DFT (LDA) run on rhombohedral NaN₃ (sodium azide) (R3̄m, No. 166), +0.8% biaxial strain in the (0001) plane finished: energy difference ΔE with respect to the unstrained lattice = 0.244 meV atom⁻¹, average in-plane stress (tensile positive) = 0.350 GPa
DFT-PBEsol run on trigonal Al₃As₂P (P3m1, No. 156), -2% biaxial strain in the (10-10) plane (remark: without LO-TO splitting) finished: highest-frequency Γ mode without LO–TO splitting = 442 1/cm